Calculated properties

Crystal	Space group	System	Theory	Remark	Surface energy [J/m²]
CaNd<sub>2</sub>Te<sub>4</sub>(213) surface	I-42d	-	r2SCAN+rVV10	perhaps lowered by a distortion	0.64
Ba<sub>3</sub>Pd<sub>2</sub>Cu(102) surface	Pnma	-	r2SCAN+rVV10	-	0.59
In2ZrSe3	P21/m	(10-1) surface	r2SCAN+rVV10	-	0.21
NaBa<sub>17</sub>Cr<sub>12</sub>S<sub>36</sub>(201) surface	C2	-	r2SCAN	-	0.64